Computed values

compound	space group	system	theory	remark	result
m-HfO2	-	Ti–vacancy defect pair (TiHf–VO), in its lowest form at each charge	HSE06 hybrid DFT	the supercell may bias an open shell's anisotropy; not checked against measurements	Fermi level above EV at which the stable charge state changes between +1 and 0, for a hydrostatic volume change of -1.5% 4.172 eV; Fermi level above EV at which the stable charge state changes between +1 and 0, for a hydrostatic volume change of +1.5% 4.184 eV; (+1/0) charge transition level above the VBM at -2% biaxial strain in the (001) plane 4.262 eV; (+1/0) charge transition level above the VBM at +2% biaxial strain in the (001) plane 4.134 eV; (+1/0) charge transition level above the VBM at -1% strain under uniaxial stress along [100] 4.197 eV; (+1/0) charge transition level above the VBM at +1% strain under uniaxial stress along [100] 4.147 eV
α-Al2O3	R-3c	Zn on Al's site next to a vacancy of Al, in its lowest form at each charge	HSE06 hybrid DFT	the pair may not be bound; the supercell may bias an open shell's anisotropy; its two charges lie on unlike sites or axes; not checked against measurements	Fermi level above EV at which the stable charge state changes between -2 and -3, for a hydrostatic volume change of -1.5% 1.988 eV; Fermi level above EV at which the stable charge state changes between -2 and -3, for a hydrostatic volume change of +1.5% 1.894 eV; (-2/-3) charge transition level above the VBM at -2% biaxial strain in the (001) plane 1.866 eV; (-2/-3) charge transition level above the VBM at +2% biaxial strain in the (001) plane 1.815 eV; Fermi level above EV at which the stable charge state changes between -2 and -3, for the lowest-energy defect orientation at -1% strain under uniaxial stress along [100] 1.931 eV; Fermi level above EV at which the stable charge state changes between -2 and -3, for the lowest-energy defect orientation at +1% strain under uniaxial stress along [100] 1.920 eV
wurtzite GaN	P63mc	As on N's site next to Zn on Ga's site, in its lowest form at each charge	HSE06 hybrid DFT	not checked against measurements	Fermi level above EV at which the stable charge state changes between 0 and -1, for a hydrostatic volume change of -1.5% 1.530 eV; Fermi level above EV at which the stable charge state changes between 0 and -1, for a hydrostatic volume change of +1.5% 1.485 eV; (0/-1) charge transition level above the VBM at -2% biaxial strain in the (001) plane 1.562 eV; (0/-1) charge transition level above the VBM at +2% biaxial strain in the (001) plane 1.342 eV; Fermi level above EV at which the stable charge state changes between 0 and -1, for the lowest-energy defect orientation at -1% strain under uniaxial stress along [100] 1.501 eV; Fermi level above EV at which the stable charge state changes between 0 and -1, for the lowest-energy defect orientation at +1% strain under uniaxial stress along [100] 1.500 eV
wurtzite AlN	P6_3mc	Hf–Ti defect pair (HfAl–TiAl), in its lowest form at each charge	HSE06 hybrid DFT	the spin is unsure; not checked against measurements	Fermi level above EV at which the stable charge state changes between 0 and -1, for a hydrostatic volume change of -1.5% 5.059 eV; Fermi level above EV at which the stable charge state changes between 0 and -1, for a hydrostatic volume change of +1.5% 4.971 eV; (0/-1) charge transition level above the VBM at -2% biaxial strain in the (001) plane 5.201 eV; (0/-1) charge transition level above the VBM at +2% biaxial strain in the (001) plane 4.789 eV; Fermi level above EV at which the stable charge state changes between 0 and -1, for the lowest-energy defect orientation at -1% strain under uniaxial stress along [100] 5.060 eV; Fermi level above EV at which the stable charge state changes between 0 and -1, for the lowest-energy defect orientation at +1% strain under uniaxial stress along [100] 4.979 eV
4H-SiC	P63mc	Si on C's site next to Si on C's site, in its lowest form at each charge	HSE06 hybrid DFT	its two charges lie on unlike sites or axes; not checked against measurements	Fermi level above EV at which the stable charge state changes between +1 and 0, for a hydrostatic volume change of -1.5% 1.238 eV; Fermi level above EV at which the stable charge state changes between +1 and 0, for a hydrostatic volume change of +1.5% 1.151 eV; (+1/0) charge transition level above the VBM at -2% biaxial strain in the (001) plane 1.513 eV; (+1/0) charge transition level above the VBM at +2% biaxial strain in the (001) plane 0.783 eV; Fermi level above EV at which the stable charge state changes between +1 and 0, for the lowest-energy defect orientation at -1% strain under uniaxial stress along [100] 1.325 eV; Fermi level above EV at which the stable charge state changes between +1 and 0, for the lowest-energy defect orientation at +1% strain under uniaxial stress along [100] 1.146 eV
cubic diamond (C)	-	Sn–H defect pair (Sn(C)–H(i)), in its lowest form at each charge	HSE06 hybrid DFT	the pair may not be bound	Fermi level above EV at which the stable charge state changes between +1 and 0, for a hydrostatic volume change of -1.5% 3.028 eV; Fermi level above EV at which the stable charge state changes between +1 and 0, for a hydrostatic volume change of +1.5% 2.807 eV; charge transition level ε(+1/0) relative to the VBM at -2% biaxial strain in the (001) plane, most favorable defect orientation 2.732 eV; charge transition level ε(+1/0) relative to the VBM at +2% biaxial strain in the (001) plane, most favorable defect orientation 2.267 eV; Fermi level above EV at which the stable charge state changes between +1 and 0, for the lowest-energy defect orientation at -1% strain under uniaxial stress along [110] 2.909 eV; Fermi level above EV at which the stable charge state changes between +1 and 0, for the lowest-energy defect orientation at +1% strain under uniaxial stress along [110] 2.702 eV